First-principles data

tetragonal PtNiFe2 (P4/mmm, tetragonal) was studied in r2SCAN, where its average volume per atom equals 12.6 A^3/atom.
tetragonal SnHg2Ag3CsAs4Se12 (P-42c, tetragonal) was studied in r2SCAN+rVV10, where its average volume per atom equals 28.2 A^3/atom.
A (0001) slab of trigonal SnAl3KP4 (P3m1, trigonal) was studied in r2SCAN+rVV10 (remark: may be polar), where its γ_surf equals 0.70 J/m².
Within r2SCAN, trigonal CdSr2O3 (P-3m1, trigonal) is found to have an E_form of -2.39 eV atom⁻¹.
hexagonal Al2Sc (P63/mmc, hexagonal) was studied in r2SCAN, where its electron-phonon-coupling-weighted log-average phonon energy equals 26.3 meV and its λ⟨ω²⟩ (r2SCAN) equals 208 meV².
trigonal GaBe2C (P-3m1, trigonal) was studied in r2SCAN, where its theoretical bandgap energy equals 0.00 eV.
W2IrB2 (Immm) was studied in Meep, on r2SCAN, where its contrast for dense lines and spaces on the mask equals 95.4 % and its two-pitch best-focus delta of the mask equals 5.5 nm.
A (111) slab of monoclinic Pd5Na2P3 (C2/c, monoclinic) was studied in r2SCAN, where its work function φ equals 3.53 eV.
Co3RuB5 (I41/amd) was studied in r2SCAN, where its modulus of rigidity (G) equals 121 GPa and its Young's modulus equals 323 GPa.
Within r2SCAN, TmB3O6 (Ibam) is found to have an E_form of -2.98 eV atom⁻¹.
Within r2SCAN, NaHf5Al4C8 (R-3m) is found to have a magnetic moment per atom of 0.00 Bohr magnetons per atom.
2H-WTe2 (P63/mmc, hexagonal) was studied in G₀W₀@r2SCAN (with r2SCAN's spin-orbit coupling added), where its theoretical minimum direct band gap (G0W0+SOC) equals 1.07 eV and its smallest vertical gap minus band gap by single-shot GW including spin-orbit effects equals 0.01 eV.
tetragonal SnBeCuAgTe4 (I-4, tetragonal) (temperature: 600, bands: hse06, carriers: electrons, doping: 19) was studied in perturbation theory (r2SCAN), where its electronic dielectric constant supplied to AMSET equals 12.9.
LiWOF4 (P4/n) (temperature: 300) was studied in Boltzmann equation in the hybrid HSE06, where its phonon ⟨Γ/ω⟩ at 300 K (HSE06, BTE) equals 7.75 % and its relative weight of the Wigner coherence term in κ_lat at 300 K (BTE with the HSE06 hybrid functional) equals 24.39 %.
The (110) surface of MgIn (Fd-3m) was studied in r2SCAN, where its γ_surf equals 0.58 J/m².
CaThV2O8 (I-4) was studied in PBEsol, where its average volume per atom equals 12.4 A^3/atom.